DFT results

DFT-r2SCAN predicts that Sc at the Σ11 (113)[1-10] STGB in fcc Rh (occupying Rh lattice sites, 2.78 solutes per nm²) has a min. Sc-Rh interatomic distance, d_min of 2.69 Å, a Bader charge of the Sc solute of 1.60 e and a segregation-induced normal expansion of the grain boundary, relative to the undecorated boundary of 0.08 Å.